Calculated properties

DFT (r2SCAN) predicts that a Ga atom (bonded to 4 O at 1.81 to 1.88 Å) (the higher in coupling of 2 such) in amorphous In-Ga-Zn oxide (In:Ga:Zn = 3:2:1) (defect-free, quenched sample 4) (remark: such values missed their lab check; a learned potential made the glass) has a quadrupole interaction constant C_Q of the ⁷¹Ga nucleus of 12.7 MHz and an asymmetry parameter of the nuclear quadrupole interaction of 0.55.
PBEsol on r2SCAN+rVV10 geometries gives a shorted capacitor of polar (Pca21) Hf0.5Zr0.5O2 (001) between Ti-ended TiN(111) electrodes (8 cation planes thick, ordered alloy, rock-salt TiN strained to fit the film, abrupt single-domain model, polarization counted from cubic fluorite, with Nb in place of all the outermost cations and 1/2 O added for each outermost cation at its top interface, polarized away from the top interface) (remark: the same calculation in HSE06 missed its lab check; the film became distorted at an interface) a Schottky barrier for electrons ΦBn (P away from the contact) of 1.43 eV, a φBn at the interface where P points from the film into the electrode of 0.25 eV, a hole Schottky barrier height with polarization pointing away from the interface of 2.58 eV and a Φp (P pointing toward the interface) of 3.75 eV.
r2SCAN ΔSCF on r2SCAN+rVV10 geometries predicts that an F atom (bonded to Ru of the surface; one of 3 alike) of reacted ClF3 (split into Cl (on Ru) and 3 × F (on Ru)) on O-precovered Ru(0001) (0.25 ML, hcp sites, 2×2) (coverage 0.99 per nm²) (remark: not checked against measurements; other products may be lower) has a ΔEB(F 1s) + Φ(adsorbate-free surface), relative to the average over 3 F bonded to Cl in gaseous ClF3 of -5.98 eV, an initial-state part of the F 1s shift (relative to F bonded to Cl in gaseous ClF3, a mean over 3 such atoms, after adding the adsorbate-free surface's work function) of -2.59 eV and a final-state (screening) part of the F 1s shift (relative to F bonded to Cl in gaseous ClF3, a mean over 3 such atoms, after adding the adsorbate-free surface's work function) of -3.39 eV.
RPBE gives Rh-site Ag at the [1-10] symmetric tilt Σ3 (111) grain boundary in CsCl-type RhAl (one solute atom per 0.61 nm²) (remark: not checked against measurements; the fracture surfaces are metastable) a change in Griffith work of interfacial separation per solute atom (Rice-Wang, negative if embrittling), solute at the energetically preferred site on either fracture surface of -1.46 eV.